crystal  symmetry  functional  result
YInTeSe  R3m  r²SCAN+rVV10  mean Y on-site force constant 104 N/m; mean In on-site force constant 24 N/m; mean Te on-site force constant 75 N/m; mean Se on-site force constant 78 N/m
CsPaF<sub>6</sub>  R-3, rhombohedral  DFT (r2SCAN)  mean Cs on-site force constant 31 N/m; mean Pa on-site force constant 602 N/m; mean F on-site force constant 103 N/m
V<sub>5</sub>Sb<sub>4</sub>  I4/m, tetragonal  DFT (r2SCAN)  mean V on-site force constant 134 N/m; mean Sb on-site force constant 140 N/m
Ca<sub>10</sub>(PO<sub>4</sub>)<sub>6</sub>Te  P-3, trigonal  DFT (r2SCAN)  mean Ca on-site force constant 118 N/m; mean P on-site force constant 1010 N/m; mean O on-site force constant 323 N/m; mean Te on-site force constant 109 N/m
rock salt strontium selenide  Fm-3m, cubic  r²SCAN+rVV10  mean Sr on-site force constant 77 N/m; mean Se on-site force constant 75 N/m
Zr6Ni16Ge7  Fm-3m  DFT (r2SCAN)  mean Zr on-site force constant 153 N/m; mean Ni on-site force constant 136 N/m; mean Ge on-site force constant 189 N/m
Ba<sub>2</sub>BiFeS<sub>5</sub>  Pnma, orthorhombic  r²SCAN+rVV10  mean Ba on-site force constant 64 N/m; mean Bi on-site force constant 115 N/m; mean Fe on-site force constant 204 N/m; mean S on-site force constant 97 N/m
Ba2SrB6O12  R-3c  DFT (r2SCAN)  mean Ba on-site force constant 91 N/m; mean Sr on-site force constant 134 N/m; mean B on-site force constant 655 N/m; mean O on-site force constant 389 N/m
V<sub>3</sub>SiC  Cmcm, orthorhombic  DFT (r2SCAN)  mean V on-site force constant 238 N/m; mean Si on-site force constant 226 N/m; mean C on-site force constant 286 N/m
NaHoNiWO<sub>6</sub>  P2<sub>1</sub>, monoclinic  r²SCAN+U  mean Na on-site force constant 59 N/m; mean Ho on-site force constant 230 N/m; mean Ni on-site force constant 186 N/m; mean W on-site force constant 705 N/m; mean O on-site force constant 229 N/m
YSb<sub>3</sub>O<sub>9</sub>  P2<sub>1</sub>/m, monoclinic  DFT (r2SCAN)  mean Y on-site force constant 216 N/m; mean Sb on-site force constant 576 N/m; mean O on-site force constant 243 N/m
silver metaborate  Cc, monoclinic  DFT (r2SCAN)  mean Ag on-site force constant 128 N/m; mean B on-site force constant 626 N/m; mean O on-site force constant 396 N/m
HgZnSe<sub>2</sub>  Pmn2<sub>1</sub>, orthorhombic  r²SCAN+rVV10  mean Hg on-site force constant 75 N/m; mean Zn on-site force constant 91 N/m; mean Se on-site force constant 124 N/m
Ba4ZrO6  R-3c  DFT (r2SCAN)  mean Ba on-site force constant 102 N/m; mean Zr on-site force constant 317 N/m; mean O on-site force constant 107 N/m
CsCr<sub>5</sub>Se<sub>8</sub>  C2/m, monoclinic  DFT (r2SCAN)  mean Cs on-site force constant 31 N/m; mean Cr on-site force constant 155 N/m; mean Se on-site force constant 120 N/m
EuMg<sub>2</sub>Bi<sub>2</sub>  P-3m1, trigonal  r²SCAN+rVV10  mean Eu on-site force constant 55 N/m; mean Mg on-site force constant 63 N/m; mean Bi on-site force constant 87 N/m